Simulation summary

Task: estimate the r2SCAN result for Sn₃Cu₁₀ [P6₃/m].
Answer: density of states within about 0.4 eV of the Fermi level 0.214 states/eV per atom

Task: estimate the r2SCAN result for a neutral Co vacancy (next to 3 Co and 7 Zn) in CaCo5Zn7 [C2] (26-atom cell).
Answer: density of states within about 0.4 eV of the Fermi level 0.479 states/eV per atom, spin polarisation near the Fermi level -25.10 %, net spin moment of the cell 13.05 μB and largest spin moment on one atom 1.841 μB

Q: What does r²SCAN+rVV10 give for B2 FeSi (remark: doubtful: the average over energy may be far from the value at the Fermi level itself, and can even change the other way)?
A: The density of states within about 0.4 eV of the Fermi level is 0.456 states/eV per atom.

Task: estimate the LDA result for a substitutional Mn impurity at the Pt site in NiAs-type SnPt (25% Mn doping).
Answer: density of states within about 0.4 eV of the Fermi level 0.489 states/eV per atom, spin polarisation near the Fermi level -19.84 %, net spin moment of the cell 2.819 μB and largest spin moment on one atom 2.778 μB

Task: estimate the mBEEF result for Sn₃AlAu₄Sr₂ [P-4m2].
Answer: density of states within about 0.4 eV of the Fermi level 0.366 states/eV per atom

Task: estimate the HSE06 result for a neutral Pd vacancy in CsPdTe [C2/m] (36-atom cell).
Answer: density of states within about 0.4 eV of the Fermi level 0.260 states/eV per atom

Q: What does HSE06 give for a neutral Pd-on-Si antisite in PdMgSrSi₂ [I-4m2] (25 atoms per supercell)?
A: The density of states within about 0.4 eV of the Fermi level is 0.294 states/eV per atom.

Q: What does r2SCAN give for a substitutional Sr impurity at the Pr site in Zn₃PrP₃ [P6₃/mmc] (substitution level 1/6)?
A: The density of states within about 0.4 eV of the Fermi level is 0.406 states/eV per atom, the spin polarisation near the Fermi level is 76.05 %, the net spin moment of the cell is 9.758 μB and the largest spin moment on one atom is 2.068 μB.

Q: What does HSE06 give for Mg3Ru3Ga2B [P31m]?
A: The density of states within about 0.4 eV of the Fermi level is 0.308 states/eV per atom.

Task: estimate the r2SCAN result for neutral H in an interstitial position in IrTi₂Ge₂ [P4/mnc] (40 atoms per supercell).
Answer: density of states within about 0.4 eV of the Fermi level 0.635 states/eV per atom

Task: estimate the SG4 result for a neutral Te-on-Mo antisite (site 2 of 3) in Mo₃TaSe₇Te [P3m1] (36 atoms per supercell).
Answer: density of states within about 0.4 eV of the Fermi level 0.331 states/eV per atom

Q: What does r2SCAN give for Pd₈Co [I4/mmm]?
A: The density of states within about 0.4 eV of the Fermi level is 0.995 states/eV per atom, the spin polarisation near the Fermi level is -35.24 % and the largest spin moment on one atom is 2.322 μB.

Q: What does MS-PBEl give for Ti₃ZrHfN₅ [R3m]?
A: The density of states within about 0.4 eV of the Fermi level is 0.373 states/eV per atom.

Q: What does LDA give for Cr₂Nb₂VTi₂ [C2/m]?
A: The density of states within about 0.4 eV of the Fermi level is 1.371 states/eV per atom.

Task: estimate the PBEsol result for a neutral vacancy on the Co sublattice in Ni₄PtCo₂Fe [P4mm] (32 atoms per supercell).
Answer: density of states within about 0.4 eV of the Fermi level 1.141 states/eV per atom, spin polarisation near the Fermi level -46.67 %, net spin moment of the cell 33.91 μB and largest spin moment on one atom 2.838 μB

Q: What does r²SCAN+rVV10 give for a substitutional Al impurity at the Si site in RuMnCaSi₂ [I-4m2] (substitution level 1/10)?
A: The density of states within about 0.4 eV of the Fermi level is 0.492 states/eV per atom, the spin polarisation near the Fermi level is -16.36 %, the net spin moment of the cell is 13.96 μB and the largest spin moment on one atom is 3.252 μB.